We ran GGA-PBEsol on Cd4SnSeTe4 [R3m, no. 160] and found that its theoretical smallest direct gap is 0.470 eV.

When Zn3SSeTe [Cm, no. 8] (+1.12% shear, axes [001] and [010]) is calculated with r2SCANh, the theoretical smallest direct gap is 2.205 eV.